Task: estimate the DFT-HSE06 result for SmSb₂O₄Cl (P4/mmm, tetragonal).
Answer: electronic density of states near the Fermi level (within about 0.2 eV) 0.278 states/eV per atom, spin polarization around the Fermi energy 99.99 % and largest atomic spin magnetic moment 4.968 μB

Task: estimate the HISS result for Ta$_{4}$Ru$_{5}$Ag (#12).
Answer: electronic density of states near the Fermi level (within about 0.2 eV) 0.332 states/eV per atom

Task: estimate the DFT-r2SCAN result for ordered TiIn$_{0.5}$Al$_{0.5}$ (#123).
Answer: electronic density of states near the Fermi level (within about 0.2 eV) 0.746 states/eV per atom and Fermi-surface average of v$_{F}$ 3.388 10⁵ m/s

Q: What does DFT-PBEsol give for Sr$_{4}$Zn (#139) ((100) biaxial strain, ε = +1.2%)?
A: The electronic density of states near the Fermi level (within about 0.2 eV) is 0.971 states/eV per atom, the E(ε) − E(0) is 1.661 meV per atom and the mean in-plane stress σ$_{∥}$ (positive = tensile) is 0.511 GPa.

Task: estimate the r²SCAN+D3(BJ) result for rutile VO$_{2}$ (#136) (+1.5% shear, axes [001] and [100]).
Answer: electronic density of states near the Fermi level (within about 0.2 eV) 0.452 states/eV per atom, spin polarization around the Fermi energy 100 %, largest atomic spin magnetic moment 0.952 μB, E(ε) − E(0) 0.914 meV per atom and shear stress 2.010 GPa

Q: What does DFT-HSE06 give for Ti4MgSiC2 (P-6m2)?
A: The electronic density of states near the Fermi level (within about 0.2 eV) is 0.323 states/eV per atom, the arithmetic mean of the Voigt and Reuss shear moduli is 90.46 GPa, the polycrystalline Young's modulus (Hill) is 221.6 GPa, the elastic constant C$_{11}$ is 302.2 GPa, the elastic constant C$_{12}$ is 74.84 GPa and the elastic constant C$_{13}$ is 50.89 GPa.

Task: estimate the DFT-r2SCAN result for MgCu$_{5}$Sn (#123) (lattice parameters set to MgPt$_{5}$Sn values).
Answer: electronic density of states near the Fermi level (within about 0.2 eV) 0.354 states/eV per atom

Q: What does mTASK give for Ru$_{2}$PtNiAl$_{4}$ (#99)?
A: The electronic density of states near the Fermi level (within about 0.2 eV) is 0.336 states/eV per atom.

Task: estimate the DFT-r2SCAN result for Cr$_{2}$Co$_{3}$ (#139).
Answer: electronic density of states near the Fermi level (within about 0.2 eV) 0.792 states/eV per atom and spin polarization around the Fermi energy 16.95 %

Q: What does DFT-r2SCAN give for Ti$_{5}$Mo$_{4}$Ni (#123)?
A: The electronic density of states near the Fermi level (within about 0.2 eV) is 1.254 states/eV per atom.

Q: What does DFT-r2SCAN give for Cr6O (P-31m)?
A: The electronic density of states near the Fermi level (within about 0.2 eV) is 0.962 states/eV per atom.

Q: What does DFT-PBEsol give for YLuCu$_{2}$In$_{4}$ (#38)?
A: The electronic density of states near the Fermi level (within about 0.2 eV) is 0.414 states/eV per atom.

Task: estimate the vdW-DF3-opt2 result for ordered HfS$_{1.5}$Se$_{0.5}$ (#42) (at a pressure of 12 GPa).
Answer: electronic density of states near the Fermi level (within about 0.2 eV) 0.429 states/eV per atom

Q: What does vdW-DF2 give for GeSbTe$_{3}$ (#160) (+4.5% (0001) biaxial strain, out-of-plane dimension fixed)?
A: The electronic density of states near the Fermi level (within about 0.2 eV) is 0.748 states/eV per atom.

Task: estimate the DFT-r2SCAN result for Ba$_{2}$LaIrO$_{6}$ (#12) (+1% (001) biaxial strain, out-of-plane dimension fixed).
Answer: electronic density of states near the Fermi level (within about 0.2 eV) 0.363 states/eV per atom, spin polarization around the Fermi energy -100 %, largest atomic spin magnetic moment 1.203 μB, E(ε) − E(0) 2.347 meV per atom and mean in-plane stress σ$_{∥}$ (positive = tensile) 2.684 GPa

Q: What does PBEsol+SOC give for ZrTiSn2Se2 (P4mm)?
A: The electronic density of states near the Fermi level (within about 0.2 eV) is 0.422 states/eV per atom.